[DFT-r2SCAN] intermetallic HfTi2Ga4 (space group Immm), at a pressure of 16 GPa: longest distance from Hf to its first shell of neighbours = 3.038 Å, change in volume = -9.815 %